Simulation summary

DFT-r2SCAN gives Hf₄NbMo in Cmmm, #65 an average distance d_avg from Nb to the 12 nearest atoms of 3.095 Å.

DFT-r2SCAN gives TiNbNi₈Ga₂ in P1̄, #2 an average distance d_avg from Nb to the 12 nearest atoms of 2.579 Å.

DFT-r2SCAN predicts that Mg₃Ta₂NbPt₆ in Cmmm, #65 has an average distance d_avg from Nb to the 12 nearest atoms of 2.828 Å.